Computed values

| Crystal | Symmetry | Case | Method | Remark | ΔBE(Te 3d) vs. defect-free bulk [eV] | Te 3d BE shift due to initial-state effects, relative to the perfect lattice [eV] | Final-state term of the Te 3d CLS (referenced to the defect-free bulk) [eV] |
|---|---|---|---|---|---|---|---|
| zinc-blende CdTe | F-43m | substitutional Ag on the Cd site (Ag_{Cd}), charge -1, atom: Te with 1 Ag at 2.79 Å and 3 Cd at 2.80 Å, 2.8 Å from the defect | r2SCAN ΔSCF | such values missed their lab check, which had only other elements | -0.49 | -0.49 | 0.00 |